formula  system  functional  remark  Al segregation energy with respect to the middle of the slab (negative values favor segregation) [eV per Al]
freestanding (101)-oriented tetragonal HfO₂ (P42/nmc) thin film with a thickness of 6 cation layers  indexed on a 3.6 × 3.6 × 5.2 Å cell, bare, doped with 1 Al for Hf and 1 interstitial H per 45 Å² cell, dopants in the outermost cation layer  LDA on r2SCAN+rVV10 geometries  the same calculation in r2SCAN+rVV10 missed its lab check; includes the doped film's leaving its phase; the doped film is only metastable with the dopants in the middle  -1.764
m-ZrO₂ (-111) slab in vacuum (P21/c, 6 cation layers)  unpassivated, 44 Å² cell containing 2 Al_Zr and 1 oxygen vacancy, dopants in the second cation layer from the surface  LDA on r2SCAN+rVV10 geometries  the same calculation in r2SCAN+rVV10 missed its lab check; the doped film is only metastable with the dopants in the middle  -0.526